Computed values

We ran MACE-MPA-0 (machine-learned potential) on Sn substituting for Bi (12-fold site) in barium bismuth oxide (Ba5Bi2O2) (No. 123) (substitution level 1/8) and found that its energy of substitution is 0.9 eV.

We ran hybrid DFT (HSE06) on Rh substituting for Nb in niobium oxide (NbO) (No. 221) (substitution level 1/12) and found that its energy of substitution is 2.5 eV.

When Sc substituting for Ba (site 2 of 2) in barium zinc oxide (Ba2ZnO3) (No. 15) (substitution level 1/8) is calculated with DFT (PBEsol), the energy of substitution is 0.3 eV.

When Y substituting for Ba in barium carbide (BaC2) (No. 15) (substitution level 1/8) is calculated with optB88-vdW (remark: doubtful: it includes the strain energy of another functional's geometry), the energy of substitution is -0.4 eV.

We ran r2SCAN+D3(BJ) on Ag substituting for Bi in tetragonal scheelite BiVO4 (I41/a) (1 in 4) and found that its energy of substitution is 5.2 eV.

When Sb substituting for Mo (site 1 of 2) in TaWMo2Se8 (Cm) (1 in 4) is calculated with PET-OMAD-S (machine-learned potential) (remark: doubtful: it includes the strain energy of another functional's geometry), the energy of substitution is 4.3 eV.

When Sr substituting for Ba in Ba2Ag3GaAl4 intermetallic (No. 21) (substitution level 1/6) is calculated with PET-OMat-S (machine-learned potential), the energy of substitution is -0.1 eV.

When Mn substituting for Cd (next to 1 Se and 3 Te) in Cd2Hg2SeTe3 (No. 6) (substitution level 1/8) is calculated with PET-OMat-S (machine-learned potential), the energy of substitution is 0.6 eV.